DFT results

| formula | space group | system | theory | remark | result |
|---|---|---|---|---|---|
| hexagonal MgNi2Te3 | P6322, #182 | (0001) in-plane biaxial strain of +1.6% | r²SCAN | - | unit-cell edge length a 7.215 angstrom; lattice constant c 5.634 angstrom; theoretical density 6.858 g/cm³; average nearest-neighbor distance ⟨d_NN⟩ 2.739 angstrom; distance from tellurium to the closest atom in its first coordination shell 2.700 angstrom; first-shell Te bond distance (max.) 2.832 angstrom |
| monoclinic Cd6STe5 | C2/m, #12 | - | PBEsol | - | density of states within about 0.4 eV of the Fermi energy 0.370 states/eV per atom |
| Ti4Ni | I4/m | - | EAM (force field) | - | cell volume per atom 16.4 Å³/atom |
| Lu | P63/mmc | - | vdW-DF2 | - | lowest optical phonon frequency at Γ (imaginary shown as negative) 67.63 cm⁻¹ |
| monoclinic Li3GaH6 | C2/m, #12 | - | PBEsol | - | enthalpy of formation -0.17 eV atom⁻¹ |
| tetragonal Pt5Ni3 | I-4m2, #119 | - | HSE06 | - | magnetic moment per atom 0.61 Bohr magnetons per atom |
| rhombohedral CoNiGe2Si2 | R3m, #160 | pressurized to 7.5 GPa | r²SCAN | - | cell volume per atom 13.1 Å³/atom |
| cubic Sc3CrN | Pm-3m, #221 | - | r²SCAN | not the ground state | cell volume per atom 17.8 Å³/atom |